Computed values

Crystal, Case, Functional, Deformation energy of the surface [eV], Deformation energy of the adsorbate [eV], Interaction energy of the deformed adsorbate and surface [eV], Nonlocal dispersion term of the adsorption energy [eV]
2-dimethylaminoethanol adsorbed on α-cristobalite SiO2(101) with 4.9 single silanols per nm², 0.61 intact molecules per nm², r2SCAN+rVV10, 0.58, 0.11, -1.91, -0.31